Computed values

Formula	System	Method	Remark	Energy of the initial state relative to the neutral passivated site alone and HF in the gas [eV]
As DB (AsGaIn back-bonded) near Al₂O₃/In₀.₅Ga₀.₅As(001) with As termination	1.4 Å into the In0.5Ga0.5As from interface 2, the lower As-terminated (001) face of In0.5Ga0.5As against Al2O3, total charge 0, reaction: among the atoms of As-H + HF, a step that breaks As-H, As-H and Al-F and forms As-F and H-H	HSE	one path at one site in one model; an end point may not be fully relaxed; not checked against measurements	-1.45